Calculated properties

Calculations on a hydrogen interstitial defect complexed with silicon-site phosphorus (H_i–P_Si) in low quartz (silica) (charge 0, atom: O with 1 P at 1.63 Å and 1 Si at 1.64 Å, 1.6 Å from the defect) with r²SCAN yield a Bader charge of O (ground state) of -1.56 e and a change in the Bader charge of O (from the perfect crystal) of 0.06 e.
With r²SCAN, we obtain for a gold interstitial defect (Au_i) in alpha-alumina in R-3c, rhombohedral (in the q = +1 charge state) a Bader charge of O (one atom 1.3 Å from the defect's centre) of -1.61 e, a Bader charge of Al (one atom 1.5 Å from the defect's centre) of 2.48 e, a Bader charge of O (one atom 1.8 Å from the defect's centre) of -1.67 e, a Bader charge of O (one atom 2.1 Å from the defect's centre) of -1.70 e, a Bader charge of Al (one atom 2.4 Å from the defect's centre) of 2.49 e and a Bader charge of O (one atom 2.4 Å from the defect's centre) of -1.53 e.
With r2SCAN on r2SCAN+rVV10 geometries, we obtain for an O atom (bonded to H and C; donating an H bond to O) of intact adsorbed HCOOH on amorphous HfO2 surface with OH at an areal density of 6.7 nm⁻² (areal coverage of 0.84 per square nanometer) (remark: one small patch, and a learned potential made the glass; at best metastable, as a reacted form is lower) a Bader charge of O (ground state) of -1.23 e, a Bader charge of O (with the core hole, counting its charge) of -0.71 e and an adsorbate's gain of Bader electrons with the core hole (which overstates the charge transfer) of 0.18.